First-principles data

Mn₅Ge (No. 2) by r²SCAN → shear modulus μ 42 GPa, Young modulus 105 GPa
BaThSb2 (R-3m) by r²SCAN → shear modulus μ 28 GPa, Young modulus 71 GPa
BaTiN2 (P4/nmm) by r²SCAN → shear modulus μ 49 GPa, Young modulus 129 GPa
Ca₃P₄ (No. 43) by r2SCAN+rVV10 → shear modulus μ 37 GPa, Young modulus 90 GPa
LiBaPO₄ (No. 173) by r²SCAN → shear modulus μ 36 GPa, Young modulus 93 GPa
Cu₂O₃ (No. 167) by r2SCAN+U → shear modulus μ 97 GPa, Young modulus 251 GPa
Fe₇O₈ (No. 2) by r2SCAN+U → shear modulus μ 69 GPa, Young modulus 181 GPa
magnesiochromite (MgCr₂O₄) by PBEsol → shear modulus μ 57 GPa, Young modulus 155 GPa
monoclinic Cu₂SiS₃ (No. 9) by r²SCAN → shear modulus μ 39 GPa, Young modulus 103 GPa
CoGeAs (No. 14) by r²SCAN → shear modulus μ 75 GPa, Young modulus 189 GPa
Y2Ru2O7 (Fd-3m) by r²SCAN → shear modulus μ 97 GPa, Young modulus 251 GPa
CuHg₂GaS₄ (No. 82) by r²SCAN → shear modulus μ 24 GPa, Young modulus 65 GPa
SrV₁₀O₁₅ (No. 64) by r2SCAN+U → shear modulus μ 85 GPa, Young modulus 219 GPa
Cd₃MnTe₄ (No. 25) by r²SCAN → shear modulus μ 14 GPa, Young modulus 37 GPa
NbSbTe (No. 12) by r2SCAN+rVV10 → shear modulus μ 37 GPa, Young modulus 95 GPa
YCuPb (No. 186) by r²SCAN → shear modulus μ 51 GPa, Young modulus 125 GPa
MoRu2 (Cmcm) by r²SCAN → shear modulus μ 149 GPa, Young modulus 385 GPa
HoFeAl₅ (No. 123) by r²SCAN → shear modulus μ 74 GPa, Young modulus 175 GPa
beta-Bi₂O₃ by r2SCAN+rVV10 → shear modulus μ 34 GPa, Young modulus 80 GPa; vs measured: Bi2O3 (β (tetragonal)): Young's modulus = 90 GPa (490 nm film on fused quartz, (021) oriented, nanoindentation)
FePd₆Bi (No. 123) by r²SCAN → shear modulus μ 51 GPa, Young modulus 139 GPa
Tm₅TaN₆ (No. 12) by r²SCAN → shear modulus μ 162 GPa, Young modulus 387 GPa
BaCoO₂ (No. 152) by r2SCAN+U → shear modulus μ 32 GPa, Young modulus 85 GPa
L12-ordered CoNi₃ by r²SCAN → shear modulus μ 92 GPa, Young modulus 241 GPa
Fe₂TaAl (No. 123) by r²SCAN → shear modulus μ 115 GPa, Young modulus 279 GPa
α-Si₃N₄ by r²SCAN → shear modulus μ 145 GPa, Young modulus 362 GPa; vs measured: Young's modulus = 310 GPa (α, ceramic); Si3N4 (phase not stated): shear modulus = 122.2 GPa (ceramic, resonance)
Ag2ZnGeTe4 (I-4) by r²SCAN → shear modulus μ 17 GPa, Young modulus 45 GPa
Hf5BN4 (I4/m) by r²SCAN → shear modulus μ 181 GPa, Young modulus 440 GPa
RbLiMoO₄ (No. 173) by r²SCAN → shear modulus μ 12 GPa, Young modulus 31 GPa
LaCu₄Ga (No. 65) by r²SCAN → shear modulus μ 42 GPa, Young modulus 112 GPa
Sc₅Te₂ (No. 63), ISPIN = 1 by r²SCAN → shear modulus μ 29.9 GPa, Young modulus 78.5 GPa
Na₃BeAlSi₂O₈ (No. 18) by r²SCAN → shear modulus μ 52 GPa, Young modulus 128 GPa
Nb2Pt3 (I4/mmm) by r²SCAN → shear modulus μ 107 GPa, Young modulus 281 GPa